| compound | space group | method | result |
|---|---|---|---|
| ζ-dimanganese nitride | Pbcn | r²SCAN | compliances at 0 K (S11) 5.50 1/TPa; compliances at 0 K (S22) 5.30 1/TPa; compliances at 0 K (S33) 5.37 1/TPa; compliances at 0 K (S12) -1.43 1/TPa; compliances at 0 K (S13) -0.80 1/TPa; compliances at 0 K (S23) -1.20 1/TPa |
| MgB9N | R-3m | r²SCAN | compliances at 0 K (S11 + S12) 1.95 1/TPa; compliances at 0 K (S13) -0.50 1/TPa; compliances at 0 K (S33) 2.91 1/TPa |
| D019 Co₃W | P6₃/mmc | r²SCAN | compliances at 0 K (S11 + S12) 1.77 1/TPa; compliances at 0 K (S13) -0.45 1/TPa; compliances at 0 K (S33) 2.36 1/TPa |
| FeB4 | Pnnm | r²SCAN | compliances at 0 K (S11) 2.74 1/TPa; compliances at 0 K (S22) 1.35 1/TPa; compliances at 0 K (S33) 2.47 1/TPa; compliances at 0 K (S12) -0.30 1/TPa; compliances at 0 K (S13) -0.78 1/TPa; compliances at 0 K (S23) -0.30 1/TPa |